Simulation summary

The $\mathrm{O_{N}}$ defect in ZnSnN$_{2}$ (space group P31m) was studied in a hydrogen-like model (on r2SCAN+rVV10's band mass) (remark: a hydrogen-like estimate), where its dopant donor level below the conduction-band bottom equals 0.01 eV and its defect's deepest level, from the nearer band edge equals 0.01 eV.
Within HSE06+D3, the $\mathrm{V_{S}}^{0}$ defect in Bi$_{4}$Hf$_{3}$S$_{12}$ (space group C2/m) (under sulfur-rich conditions) is found to have a formation energy of 2.1 eV.